IrAl [Pm-3m], Ta migration by the vacancy mechanism, on Ir's site, paired with a vacancy of Ir
functional: r2SCAN
remark: this method missed its lab check; the ideal crystal is unstable in this method; an upper bound
activation energy of diffusion at a fixed vacancy concentration: 4.95 eV

the aqueous cleavage of the Si-O bond of Si(OSiH3)3-OH (a cluster model of SiO2) by water (helped by F⁻), 3 further explicit waters, etchant at 1 mol/L, associative path
functional: ωB97M-V/C-PCM//B3LYP-D4
remark: this method missed its lab check
Gibbs energy of the product complex relative to the separated reactants (25 °C): 21.6 kJ/mol

reaction TaH3(cyclo[CCHCHCHCH])(Cp)* → TaH3(Cp)* + cyclo[CCHCHCHCH]* on N-terminated ε-TaN(10-11)
functional: harmonic transition-state theory on rev-vdW-DF2
remark: this method missed its lab check on barriers; an adsorbate's ring lies on the surface, and has nearly left its metal; the saddle has no imaginary mode on a rigid slab; the barrier may be too low, as DFT didn't follow the whole path
log10 of the forward rate constant in s⁻¹ (200 °C): 0.0
log10 of the forward rate constant in s⁻¹ (300 °C): 2.5
log10 of the forward rate constant in s⁻¹ (400 °C): 4.2

aqueous cleavage, by acid hydrolysis with H<sub>3</sub>O⁺, of the Hf-O bond of Hf(OH)<sub>3</sub>-OSi(OH)<sub>3</sub> in a cluster model of hafnium silicate, 3 further explicit waters, etchant at 1 mol/L, hydrolysis
functional: r2SCAN-D4/SMD//B3LYP-D4
remark: this method missed its lab check; the change with temperature is unreliable; the metal has fewer neighbors than in many solids, so may react far more easily than its film; the metal may hold too few waters; ωB97M-V's barriers on metals are below measured ones; forms with a further bridge, which can be much lower, were left out
log10 of the Eyring rate per bond in s⁻¹ (80 °C, 1 mol/L of etchant): 4.9
log10 of the Eyring rate per bond in s⁻¹ (160 °C, 1 mol/L of etchant): 6.1

YAG (Y<sub>3</sub>Al<sub>5</sub>O<sub>12</sub>), interstitial chlorine atom
functional: DD-RSH-CAM
remark: a lower state may be missing; the host's gap may be too wide; the guest may have taken a host atom's site; this method missed its lab check
transition level above valence band (0/-1): 4.61 eV
transition level below conduction band (0/-1): 3.46 eV

O-vacancy defect in an a-In-W-O film composition of In:W = 14:1 (atomic), mean over 5 sites with 3 In around the O site
functional: HSE06
remark: a learned potential made the glass; probably too shallow; leaves out levels buried in the valence band; some of its traps are shallow in r2SCAN, and may ionise in a larger cell
filled Kohn-Sham defect level relative to the conduction band minimum (charge 0): -0.73 eV

intermediate in the aqueous cleavage of the Si-O bond of Si(C2H5)(CH3)2-OSiH3 (a cluster model of a silylated oxide or low-k film) by OH⁻, 3 further explicit waters, etchant at 1 mol/L, associative path; at this point: adduct
functional: B3LYP-D4/C-PCM
Si-O distance (bond to the leaving group): 1.858 Å

reaction Ir(EtCp)(cod)* → Ir(cyclo[CCH2CH2CHCHCH2CH2CH])(EtCp)* + H* on Ir(111) precovered with 5.6 CO per nm², 1.61 nm² cell, cod: 1,5-cyclooctadiene
functional: harmonic transition-state theory on RPBE//rev-vdW-DF2
remark: the barrier may be too high, as the path starts above the reactants' lowest state; any barrier to entering the layer is left out; may be too fast, as any rise to the separated fragments isn't counted
log10 of the reaction probability per collision from the gas (300 °C, if the layer doesn't block it): -29.9

a-Ga-Zn-O (Ga:Zn = 2:1) containing an O_i defect, at a site where it rests at charge 0 as a peroxide ion, with O bonded to Ga at 1.96 Å, Zn at 2.02 Å, and O bonded to Zn at 1.98 Å, Ga at 1.98 Å, Fermi level at the conduction band minimum, against ½O2
functional: HSE06 (relaxed in HSE06)
remark: a learned potential made the glass; not checked against measurements, and a related check on crystals missed; one site in one model
formation energy (charge 0): 1.13 eV

low-cristobalite SiO<sub>2</sub>(101) (single-silanol coverage: 4.9 nm⁻²), band of the Hf-O stretch of O bonded to B and Hf (one mode per cell) at the reacting site after the step B-O-H* + HfCl4 → B-O-HfCl3* + HCl (earlier: BCl3 binds at O-H and loses Cl as HCl, then H2O replaces the grafted group's Cl with OH, releasing HCl (twice)), 1.6 nm² cell
functional: r2SCAN+rVV10
remark: such values missed their lab check in r2SCAN+rVV10; the product may have lower forms; less sure, as it couples to atoms that were held
harmonic wavenumber: 622 cm-1

an N dangling bond (backed by two Si and one Ga) with added F near the interface of Si3N4 on the polar faces of Al0.25Ga0.75N, 1.1 Å into the amorphous Si3N4 from interface 1, the metal face, (0001), of Al0.25Ga0.75N against Si3N4
functional: TASK
remark: one site in one model; a lower structure may be missing; the passivant doesn't stay bonded at the defect; the defect moves or rebonds away from this site; the same calculation in HSE06 missed its lab check
transition level above valence band of Al0.25Ga0.75N (-1/-2): 2.01 eV

bixbyite In2O3 [Ia-3], N on O's site next to Ti on In's site, charge +3, spin 1/2, on the In site with 6 O at a mean 2.19 Å, about C1 symmetry, nucleus: O with 1 N at 1.34 Å and 1 Ti at 1.98 Å, 1.34 Å from the atom with the most spin
functional: DD-PBE0 on HSE06 geometries
isotropic ¹⁷O hyperfine coupling a: -25.8 MHz
axial ¹⁷O hyperfine coupling b (A∥ = a + 2b): -46.9 MHz
quadrupole coupling eQVzz/h of ¹⁷O: -9.30 MHz
net spin on the atom (in its Voronoi cell): 0.270 electrons

in-plane migration of the F interstitial along the Σ5 (310)[001] symmetric tilt boundary of CsCl-structure NiAl
functional: r2SCAN
remark: not checked against measurements; a path might leave an antisite behind
migration barrier (along [1-30]): 1.58 eV
migration barrier in the easiest direction minus the bulk's: 0.43 eV
migration barrier in the easiest direction minus the bulk's, plus the segregation energy: -1.84 eV

TiN(111) with a full NH adlayer extending the nitrogen sublattice, Mg atom (in C5H5Mg; bonded to 5 C, and to 3 N of the surface) of the adsorbed product of the step N-H* + MgCp2 → N-Mg(C5H5)* + CpH, coverage 1.08 per nm²
functional: RPBE ΔSCF on r2SCAN+rVV10 geometries
remark: its lab check passed, but had no case like this; an idealized termination; its calibration, in a metal, may not carry over; the product may have lower forms
core-level Mg 2p3/2 binding energy (from the Fermi level, calibrated to one measured line): 50.39 eV

amorphous indium tin zinc oxide (In:Sn:Zn = 3:1:2 in atomic ratio) with interstitial hydrogen, mean over sites
functional: DD-PBE0
remark: a learned potential made the glass; not checked against measurements; some of its traps are shallow in r2SCAN, and may ionise in a larger cell
energy as a hydroxyl beside two trapped electrons less that as a hydride (charge -1): -0.61 eV

amorphous SiO2 on amorphous InGaZnO4 (model 2), In atom (bonded to 5 O at 2.07 to 2.48 Å and 1 N at 2.12 Å; bonded to the added N; 0.3 Å into the amorphous InGaZnO4 from the interface) at an O vacancy with added N (charge +1; 1.6 Å into the amorphous SiO2 from the interface) in a stack
functional: HSE06
remark: one small model of the interface
intrinsic-atomic-orbital (IAO) charge of In (ground state): 1.21 e

unpassivated (110) face of rutile-structured TiO<sub>2</sub>, ordered monolayer of the carboxylic acid C13H26O2 (R-COOH → RCOO* + H*, R = dodecyl, H* on a surface anion), 2.61 molecules per nm², 1 per cell
functional: rev-vdW-DF2
remark: this kind of calculation missed its lab check; sensitive to the slab's thickness; such changes were mostly too negative
change in work function on coating (the step in the vacuum level, with no band bending): -1.47 eV

Ru(EtCp)2 adsorbed on bare MgO(100), coverage 0.71 per nm², intact
functional: r2SCAN+rVV10
remark: not checked against measurements
adsorption energy (negative if bound): -0.84 eV

gas-phase dissociation TiCl3(dmp)⁺ → TiCl2(dmp)⁺ + Cl, dmp: 3-dimethylaminopropyl
functional: ωB97M-V//ωB97X-D3(BJ)
remark: not checked against measurements; the ion is at best metastable
dissociation energy at 0 K: 1.97 eV

beta-Si<sub>3</sub>N<sub>4</sub>, carbon at the nitrogen position, 2c (on the threefold axis) N site, charge +1, C relaxed off the site, no free-carrier scattering, averaged over directions
functional: r2SCAN + T-matrix and Boltzmann transport
remark: this method missed its lab check on dopants that give free carriers; the defect's scattering is probably a little low; this method makes the pure crystal's conductivity far too high
lattice thermal conductivity at 300 K (1e17 defects/cm³): 205 W/(m K)
lattice thermal conductivity at 300 K (1e18 defects/cm³): 204 W/(m K)
lattice thermal conductivity at 300 K (1e19 defects/cm³): 193 W/(m K)
lattice thermal conductivity at 300 K (1e20 defects/cm³): 142 W/(m K)
lattice thermal conductivity at 300 K (1e21 defects/cm³): 69.9 W/(m K)

amorphous indium zinc oxide with an atomic In:Zn ratio of 2:1, O atom (bonded to 3 In; 2.80 Å from the defect) at interstitial H (charge -1; as H on metal; nearest metals In at 1.9 Å, In at 2.0 Å, Zn at 2.5 Å, Zn at 2.8 Å and In at 3.0 Å)
functional: HSE06 on r2SCAN geometries
remark: such values missed their lab check; a learned potential made the glass; usually not the lowest form at this charge
quadrupole coupling C_Q of ¹⁷O: 4.48 MHz

4H-SiC, interstitial hydrogen atom next to nitrogen at the carbon position, in its lowest form at each charge
functional: HSE06
remark: the pair may not be bound; it may have changed its form; not checked against measurements
change in formation energy at +2% biaxial strain in the (001) plane (charge +2, Fermi level at the valence band top): 137 meV

missing oxygen atom near the interface of o-HfO<sub>2</sub>(100) on a-SiO<sub>2</sub>, 0.4 Å into the orthorhombic HfO2 from interface 2, at a site bonded to 2 Hf
functional: HSE06
remark: one site in one model; a metastable level; this method missed its lab check; includes rebonding
vertical level above valence band of orthorhombic HfO2 (charge -2 to -1): 4.37 eV
relaxation energy after the vertical transition (charge -2 to -1): 0.79 eV
mass-weighted displacement ΔQ between the charge states (-1/-2): 6.2 amu^½ Å

amorphous indium gallium oxide with an atomic In:Ga ratio of 1:1, O atom (bonded to 2 In and 1 Ga at 1.83 to 2.14 Å), defect-free, quenched sample 6
functional: LAK on r2SCAN geometries
remark: such values missed their lab check; a learned potential made the glass
quadrupole coupling C_Q of ¹⁷O: 3.81 MHz

gas-phase ligand exchange PtH2(MeCp)(CH3) + SiH4 → PtH3(MeCp) + SiH3CH3
functional: transition-state theory with Eckart tunneling on ωB97M-V//ωB97X-D3(BJ)
remark: not checked against measurements; a far lower saddle may exist
log10 of the rate constant in cm³ molecule⁻¹ s⁻¹ (100 °C, high-pressure limit): -41.8
log10 of the rate constant in cm³ molecule⁻¹ s⁻¹ (200 °C, high-pressure limit): -35.9
log10 of the rate constant in cm³ molecule⁻¹ s⁻¹ (300 °C, high-pressure limit): -31.9
log10 of the rate constant in cm³ molecule⁻¹ s⁻¹ (400 °C, high-pressure limit): -29.1

AlN(10-10), with one F on each top Al and one H on each top N, Cl atom (in ClH2Si; bonded to Si) of reacted SiH2Cl2 (split into ClFH2Si (with F from the slab, with no bond to the surface) and Cl (on Al)), coverage 1.08 per nm²
functional: PBEsol ΔSCF on r2SCAN+rVV10 geometries
remark: its lab check passed, but had no case like this; other products may be lower
core-level Cl 2p3/2 binding energy (from the vacuum level of the adsorbate-free surface, calibrated to one measured line): 206.22 eV

InP [F-43m], S_P at the perfect screw dislocation, Burgers vector 1/2⟨110⟩, line along ⟨110⟩, core structure: glide set, reconstructed with a double period, one defect per 16.7 Å of line
functional: HSE06 on r2SCAN geometries
remark: the same calculation in r2SCAN missed its lab check in Si; the core shifts or is rebuilt, so it depends on the defects' spacing
binding energy to the dislocation (positive if they attract, Fermi level 0.55 eV above the valence band): 0.42 eV
binding energy to the dislocation (positive if they attract, Fermi level 1.25 eV above the valence band): 0.74 eV

interstitial H in amorphous In-Hf-Zn oxide (In:Hf:Zn = 3:1:2), 145-atom sample no. 1
functional: r2SCAN + transition-state theory
remark: a learned potential made the glass; the activation energy is too high, to judge by measurements on In-Ga-Zn oxides
log10 of the defect's diffusivity in cm²/s (at 100 °C, Fermi level at the conduction band minimum, with trapping at charge -1): -16.6
log10 of the defect's diffusivity in cm²/s (at 200 °C, Fermi level at the conduction band minimum, with trapping at charge -1): -13.5
log10 of the defect's diffusivity in cm²/s (at 300 °C, Fermi level at the conduction band minimum, with trapping at charge -1): -11.5
log10 of the defect's diffusivity in cm²/s (at 400 °C, Fermi level at the conduction band minimum, with trapping at charge -1): -10.1

gaseous HfCl3(NH3), name: amminetrichlorohafnium
functional: binary-encounter-Bethe (BEB) theory on G0W0 levels//ωB97X-D3(BJ)
remark: not checked against measurements
total electron-impact ionization cross section at 50 eV: 18.1 Å²
total electron-impact ionization cross section at 70 eV: 18.6 Å²
total electron-impact ionization cross section at 100 eV: 17.7 Å²
total electron-impact ionization cross section at 200 eV: 13.7 Å²
total electron-impact ionization cross section at 500 eV: 7.83 Å²
total electron-impact ionization cross section at 1000 eV: 4.70 Å²

reaction N<sub>2</sub>H<sub>4</sub>* + CH<sub>3</sub>O* → CH<sub>3</sub>OH* + NH<sub>2</sub>NH* on the Hf/N-terminated HfN(100) surface
functional: harmonic transition-state theory on r2SCAN+rVV10//rev-vdW-DF2
remark: the same calculation in rev-vdW-DF2 missed its lab check on barriers
log10 of the backward rate constant in s⁻¹ (300 °C, per site at unit coverages): 12.2

NbN(100), bare before modification, with each of 5.2 N per nm² replaced by 3 Cl, 0.78 nm² cell
functional: r2SCAN+rVV10
remark: a rebuilt layer, which a real surface needn't reach; the slab may be too thin
number of broken back bonds in the cell: 4

amorphous In-Ga-Zn oxide (In:Ga:Zn = 1:3:6), Ga atom (with a share of the trapped electrons; neighbours O at 1.88, 1.94, 1.98 and 2.15 Å; nearest metal In at 2.59 Å; 2.0 Å from the defect) at an O vacancy holding one H (charge -1; as H on metal; the missing O was bonded to 1 In, 1 Ga and 2 Zn; nearest metals Zn at 1.9 Å, Zn at 2.0 Å, Ga at 2.0 Å, In at 2.2 Å and Zn at 2.8 Å)
functional: LAK ΔSCF on r2SCAN geometries
remark: not checked against measurements; a learned potential made the glass; it may ionize in a larger cell; metals trap two of the electrons, and in HSE06 such forms are almost never as stable as charge +1; without the cell's charged background, about 0.2 eV higher per unit of positive charge
core-level Ga 2p binding-energy shift (relative to its element's mean in the defect-free film): -0.82 eV